DFT results

With r²SCAN ΔSCF on HSE06 geometries, we obtain for a Ge atom (bonded to 3 Si at 2.39 to 2.59 Å and 1 Ge at 2.51 Å; 2.1 Å from the defect's centre; 2.1 Å into the Si0.5Ge0.5 from the interface) at a Ge vacancy (charge -2; 0.7 Å into the Si0.5Ge0.5 from the interface) in a stack of Si0.5Ge0.5 biaxially strained to match the underlying Si(001) substrate (remark: atoms' shifts narrowly missed their lab check; one small model of the interface) a Ge 2p core-level shift relative to the mean binding energy inside defect-free Si0.5Ge0.5 of -0.78 eV.
With r²SCAN on HSE06 geometries, we obtain for a pair made of a Sc dopant on an Al site and an Y dopant on an Al site (ScAl–YAl) in wurtzite aluminium nitride (P6_3mc) (charge -1, spin 1/2, about C1 symmetry, nucleus: Al with 4 N at 1.87 to 1.90 Å, 5.31 Å from the atom with the most spin) an aluminum-27 nuclear quadrupole coupling eQV_zz/h of 2.31 MHz and a net spin within the atom's Voronoi cell of 0.008 electrons.